rev-vdW-DF2 gives Pb substituting for Sn in CaPd2Sn (P63/mmc) (1 in 8) (remark: doubtful: it includes the strain energy of another functional's geometry) a substitution energy of 0.6 eV.
HSE06+D3 predicts that a neutral vacancy on the bromine sublattice in HgC₄N₂H₄Br₂ (C2/m) (supercell of 26 atoms) has a mean radial displacement of the defect's first coordination shell (positive outward) of -0.031 Å and a greatest distance moved by any host atom of 0.499 Å.
PET-OMAD-S (machine-learned potential) predicts that NaCdAs (F-43m) has a Voigt–Reuss–Hill shear modulus of 23.89 GPa, a VRH Young's modulus of 60.26 GPa, an elastic modulus C11 of 75.99 GPa, an elastic modulus C12 of 25.01 GPa, an elastic modulus C44 of 22.89 GPa and a VRH Poisson's ratio of 0.261.
r²SCAN gives SrTiPt₂Al (I-4m2) an average DOS within approximately ±0.4 eV of the Fermi level of 0.867 states/eV per atom.
HSEsol gives a (110) slab of Cu₄As (I4/m) (12.3 Å thick layer) a calculated E_gap of 0.0 eV.
HSE06+D3(BJ) gives Sn4PtS8Se2 (P3m1) a calculated largest energy gap near the Fermi level of 1.061 eV and a calculated HOMO-LUMO gap of 1.061 eV.
r²SCAN predicts that Zr₈C₂SO (C2/m) has a formation enthalpy of -1.1 eV atom⁻¹.
r²SCAN+D3(BJ) predicts that a 2D sheet of ZrTi₂SnSe₈ (C2/m) (1 ML) has a formation enthalpy of -1.0 eV atom⁻¹.